DFT results

[DFT (r2SCAN)] NaCl-type ThC: average volume per atom = 19.3 Å3/atom
[r2SCAN+rVV10] monoclinic Ti3Ru3AsP2 (Cm, #8) (remark: the magnetic order is undecided): maximum local moment m_max = 0.29 Bohr magnetons, Js = 0.00 T, absolute DOS spin polarization at EF = 0.00 %, energy of the lowest non-ferromagnetic order relative to the ferromagnetic state = 0.0 meV per magnetic atom
[Boltzmann equation in r2SCAN+rVV10] CdCl2 (P-3m1), temperature: 300: lattice thermal conductivity (κxx + κyy + κzz)/3 at 300 K (r2SCAN, BTE) = 2.69 W/m·K, lowest directional κL at 300 K (r2SCAN+vdW) = 0.87 W/m·K, ratio of κL in the most conductive direction to that in the least conductive at 300 K (Boltzmann transport, r²SCAN) = 4.15, mean phonon Γ/ω (r2SCAN+vdW, 300 K) = 4.4 %, off-diagonal share of the lattice thermal conductivity at 300 K from r2SCAN Boltzmann transport = 4.48 %
[DFT (r2SCAN)] cubic TaCoCuAl (F-43m, #216): volumetric mass density = 10.32 g/cm3, ΔE vs. competing phases = 120 meV atom⁻¹, cohesive energy = 5.30 eV atom⁻¹, density of states at the Fermi level = 0.05 per eV per atom
[DFT (r2SCAN)] monoclinic Zn2HfSnN4 (Pc, #7): ε_elec from r2SCAN = 6.15
[DFT (r2SCAN)] MgAl2GeAs4 (I-4): volumetric mass density = 3.94 g/cm3, ΔE vs. competing phases = 32 meV atom⁻¹, cohesive energy = 3.50 eV atom⁻¹
[DFT (r2SCAN)] tetragonal Sc4HfN5 (I4/m, #87): r2SCAN resistivity of a square wire of width 8 nm at 300 K = 27.3 uOhm cm
[hybrid DFT (HSE06)] tetragonal TaAs4O8F (P4mm, #99): E_f = -1.67 eV atom⁻¹
[r2SCAN+rVV10, from the Fermi surface] monoclinic NaW3Te3 (C2/m, #12): direction-averaged plasma frequency = 1.72 eV
[hybrid DFT (HSE06)] Ca2FePdH6 (C2/m): computed bandgap = 1.74 eV
[DFT (r2SCAN)] Cs2Te2S (Pnma), (201) surface: γ_surf = 0.13 J m⁻²
[optB86b-vdW] hexagonal ZrCl2 (P6_3/mmc, #194): net magnetic moment μ = 0.00 μB/atom
[isotropic Eliashberg theory in r2SCAN] trigonal V4Be2C5 (P-3m1, #164): Tc obtained from the isotropic Eliashberg equations with the r²SCAN functional = 4.1 K
[r2SCAN, quasi-harmonic to first order] orthorhombic MnNiAl2 (Pmma, #51): mean linear thermal expansion coefficient at 300 K from r2SCAN = 12.4 ppm/K, mean linear CTE (300–1000 K, r2SCAN) = 13.4 ppm/K, r2SCAN Grüneisen parameter γ at 300 K = 1.47, αV BT (300 K, r²SCAN) = 4.27 MPa/K
[DFT-PBEsol] In8GeO8 (Fm-3m): computed bandgap = 0.00 eV
[hybrid DFT (HSE06)] monoclinic BeB2S4 (Pc, #7): computed bandgap = 3.75 eV